Computed values

[r²SCAN ΔSCF on r²SCAN+rVV10 geometries] amorphous Ta2O5 surface with OH at an areal density of 4.7 nm⁻², N atom (in C8H20N2OTa; bonded to 2 C and Ta) of the adsorbed product of the step O-Ta(NtBu)(NEt2)2* + H2O → O-Ta(NtBu)(NEt2)(OH)* + HNEt2 (earlier: Ta(NtBu)(NEt2)3 binds at O-H and loses NEt2 as HNEt2), coverage 0.79 per nm² (remark: not checked against measurements; one small patch, and a learned potential made the glass; the surface is metastable, as it has a lower form; the product may have lower forms): core-level N 1s binding-energy shift (relative to N bonded to 2 C and Ta in gaseous Ta(NtBu)(NEt2)3) = 0.09 eV, initial-state part of the N 1s shift (relative to N bonded to 2 C and Ta in gaseous Ta(NtBu)(NEt2)3) = 0.82 eV, final-state (screening) part of the N 1s shift (relative to N bonded to 2 C and Ta in gaseous Ta(NtBu)(NEt2)3) = -0.73 eV
[r²SCAN ΔSCF on r²SCAN+rVV10 geometries] bare GaAs(110), N atom (bonded to 2 C and Zr, and to Ga of the surface; one of 2 alike) of intact adsorbed Zr(NMe2)4, coverage 0.74 per nm² (remark: not checked against measurements): core-level N 1s binding-energy shift (relative to N bonded to 2 C and Zr in gaseous Zr(NMe2)4) = 0.83 eV, initial-state part of the N 1s shift (relative to N bonded to 2 C and Zr in gaseous Zr(NMe2)4) = 2.47 eV, final-state (screening) part of the N 1s shift (relative to N bonded to 2 C and Zr in gaseous Zr(NMe2)4) = -1.64 eV